Task: estimate the harmonic transition-state theory on r²SCAN+rVV10//rev-vdW-DF2 result for the reaction cyclo[CCHCHCHCH]* → cyclo[CCCHCHCH]* + H* on Ir(100) (remark: the same calculation in rev-vdW-DF2 missed its lab check on barriers).
Answer: log10 k_fwd (s⁻¹) at 200 °C 8.9, log10 k_fwd (s⁻¹) at 300 °C 9.7, log10 k_fwd (s⁻¹) at 400 °C 10.2 and log10 of the reverse rate coefficient in s⁻¹ per surface site at 300 °C, for unit coverages of the reacting species 7.1

Task: estimate the harmonic transition-state theory on r²SCAN+rVV10//rev-vdW-DF2 result for (CH3)3CNH2* dissociation to CH3C(CH2)(CH3)NH2* + H* on O/Ru(0001) with 9.8 O atoms/nm² (A = 1.02 nm²) (remark: the same calculation in rev-vdW-DF2 missed its lab check on clean surfaces' barriers; may be too fast, as any rise to the separated fragments isn't counted).
Answer: log10 k_fwd (s⁻¹) at 200 °C 5.5, log10 k_fwd (s⁻¹) at 300 °C 6.7 and log10 k_fwd (s⁻¹) at 400 °C 7.6

Q: What does harmonic transition-state theory on rev-vdW-DF2 give for MoOCl4* dissociation to MoCl4* + O* on Si/Mo(321) with 5.4 Si atoms/nm² (A = 1.11 nm²) (remark: this method missed its lab check on clean surfaces' barriers; it may split as it lands; the barrier may be too high, as the path starts above the reactants' lowest state; may be too fast, as any rise to the separated fragments isn't counted; further bonds break past the saddle)?
A: The log10 k_fwd (s⁻¹) at 200 °C is 7.3, the log10 k_fwd (s⁻¹) at 300 °C is 8.3 and the log10 k_fwd (s⁻¹) at 400 °C is 9.0.

Task: estimate the harmonic transition-state theory on optB88-vdW//rev-vdW-DF2 result for the reaction hfac* + O* → CF3C(O)CC(CF3)O* + OH* on Rh(100) (hfac: hexafluoroacetylacetonate) (remark: the same calculation in rev-vdW-DF2 missed its lab check on barriers; the barrier may be too low, as DFT didn't follow the whole path).
Answer: lg(kf/s⁻¹) at 200 °C, site-normalised, unit coverages 0.8, lg(kf/s⁻¹) at 300 °C, site-normalised, unit coverages 2.9, lg(kf/s⁻¹) at 400 °C, site-normalised, unit coverages 4.3 and log10 of the reverse rate coefficient in s⁻¹ per surface site at 300 °C, for unit coverages of the reacting species 0.7

Q: What does harmonic transition-state theory on RPBE//rev-vdW-DF2 give for CC(O)CC(CF2)O* → CCCC(CF2)O* + O* on Al/Cu-terminated η2-CuAl(001) (axes b < c < a) (remark: the surface itself rearranges)?
A: The log10 k_fwd (s⁻¹) at 200 °C is 1.2, the log10 k_fwd (s⁻¹) at 300 °C is 3.3, the log10 k_fwd (s⁻¹) at 400 °C is 4.8 and the log10 of the reverse rate coefficient in s⁻¹ per surface site at 300 °C, for unit coverages of the reacting species is -3.6.